Computed values

Q: What does HSE06 ΔSCF on r2SCAN geometries give for a Zn atom (neighbours O at 1.90, 1.93 and 1.96 Å; H at 1.73 Å; nearest metal In at 3.04 Å; 1.73 Å from the defect) at interstitial H (charge -1; as H on metal; nearest metals Zn at 1.7 Å, In at 1.8 Å, In at 2.8 Å, Ga at 3.3 Å and Zn at 3.5 Å) in a-InGaZnO4 obtained at a quenching rate of 3 K ps⁻¹ (remark: not checked against measurements; a learned potential made the glass; usually not the lowest form at this charge; without the cell's charged background, about 0.2 eV higher per unit of positive charge)?
A: The Zn 2p XPS binding energy shift vs. the mean over Zn atoms in the defect-free film is -0.09 eV.